First-principles data

[rev-vdW-DF2] Bi₆S₂Se₄Te₃ (P1̄): hole conductivity effective mass (directional harmonic mean) = 0.262 m0